First-principles data

r2SCAN meta-GGA gives an orthorhombic SnCs₂Br₂F₂(010) slab in Pnma, no. 62 a valence band maximum below the vacuum level of 5.70 eV.
r2SCAN meta-GGA gives a cubic CuLi₂Sb(221) slab in F4̄3m, no. 216 (remark: may be polar) a surface energy per unit area of 0.59 J m-2.
r2SCAN meta-GGA predicts that orthorhombic Rh₂SrO₄ in Pnma, no. 62 has an E_f of -1.60 eV/atom.
Boltzmann equation in the hybrid HSE06 predicts that orthorhombic BaGeSi in Pmn2₁, no. 31 (temperature: 300) has a mean phonon thermal conductivity at 300 K from Boltzmann transport with the HSE06 hybrid functional of 1.00 W m⁻¹ K⁻¹, a lowest directional lattice thermal conductivity at 300 K from the Boltzmann transport equation with HSE06 of 0.87 W m⁻¹ K⁻¹, an anisotropy factor κ_lat(max)/κ_lat(min) at T = 300 K from the BTE with the HSE06 hybrid functional of 1.30, a mode-averaged relative phonon linewidth ⟨Γ/ω⟩ (HSE06 + BTE, 300 K) of 2.80 % and a relative coherence contribution to the lattice thermal conductivity at 300 K (BTE, HSE06) of 10.55 %.
r2SCAN+rVV10 gives orthorhombic Sn₂GeTeSe₂ in Pnma, no. 62 a magnetization M of 0.00 μB per atom.
r2SCAN+U predicts that tetragonal VCrMnO₆ in P4̄2₁m, no. 113 has an E_f of -2.15 eV/atom.
perturbation theory (r2SCAN) gives tetragonal SnGa₄Te₉ in P4, no. 75 (temperature: 600, bands: hse06, carriers: electrons, doping: 19) an optical dielectric constant (AMSET input) of 12.9.
r2SCAN meta-GGA predicts that a tetragonal Pt₃PdS₄(121) slab in P4₂/m, no. 84 has a valence band maximum below the vacuum level of 5.58 eV.